| Compound | Symmetry | Method | Remark | Magnetic moment [μB per atom] |
|---|---|---|---|---|
| Ti$_5$W$_4$O$_{12}$(PO$_4$)$_7$ | P1 | r2SCAN+U | the magnetic order is undecided | 0.02 |